DFT results

| formula | space group | system | functional | result |
|---|---|---|---|---|
| ordered Ge0.25Si0.75 | P-4m2 | -0.75% equibiaxial strain in (001) | PBEsol | total energy per atom referenced to zero strain 1.213 meV atom⁻¹; mean in-plane stress (negative in compression) -1.232 GPa |
| Cd4SSeTe2 | R3m | +0.5% equibiaxial strain in (0001) | HSE06 | calculated minimum direct band gap 0.935 eV; total energy per atom referenced to zero strain 0.383 meV atom⁻¹; mean in-plane stress (negative in compression) 0.394 GPa |
| MgZr2N | R3m | - | PBEsol | lowest zone-center optical phonon frequency (negative if imaginary) 124.4 1/cm; 300 K lattice-scattering resistivity in the basal plane 30.66 micro-ohm cm; c-axis resistivity due to electron-phonon scattering at 300 K 38.65 micro-ohm cm; electron-phonon coupling constant λ 0.497; electron MFP at 300 K 4.891 nm |
| CrCu4 | C2/m | - | r2SCAN+rVV10 | volume 11.3 Å^3/atom |